Calculated properties

amorphous indium gallium zinc oxide with an atomic ratio of In:Ga:Zn = 2:3:1, Ga atom (bonded to 5 O and 1 H; to 6 O without the defect; 2.16 Å from the defect) at an O vacancy holding one H (charge +1; as H on metal; the missing O was bonded to 2 In and 2 Ga; nearest metals Ga at 1.9 Å, Ga at 2.2 Å, In at 2.4 Å, In at 2.4 Å and Zn at 3.5 Å) | r2SCAN (remark: such values missed their lab check; a learned potential made the glass) | quadrupole coupling C_Q of ⁷¹Ga: 16.6 MHz | field-gradient asymmetry η: 0.70
amorphous In-Ga-O with In:Ga = 1:1, Ga atom (bonded to 5 O at 1.88 to 2.07 Å), quenched, defect-free, sample ID 8 | r²SCAN with semicore states (remark: such values missed their lab check; a learned potential made the glass) | quadrupole coupling C_Q of ⁷¹Ga: -23.0 MHz
amorphous In-Ga-O with In:Ga = 1:5, Ga atom (bonded to 4 O at 1.83 to 1.89 Å), quenched, defect-free, sample ID 5 | r²SCAN with semicore states (remark: such values missed their lab check; a learned potential made the glass; the sign means little, as η is near 1) | quadrupole coupling C_Q of ⁷¹Ga: -9.8 MHz
amorphous indium gallium zinc oxide with an atomic ratio of In:Ga:Zn = 1:1:4, Ga atom (bonded to 4 O and 1 H; to 5 O without the defect; 1.88 Å from the defect) at an O vacancy holding one H (charge +1; as H on metal; the missing O was bonded to 2 Ga and 2 Zn; nearest metals Ga at 1.8 Å, Ga at 1.9 Å, Zn at 2.5 Å, Zn at 2.7 Å and Zn at 3.3 Å) | HSE06 on r²SCAN geometries (remark: such values missed their lab check; a learned potential made the glass; includes a lasting rearrangement of the glass) | quadrupole coupling C_Q of ⁷¹Ga: 17.9 MHz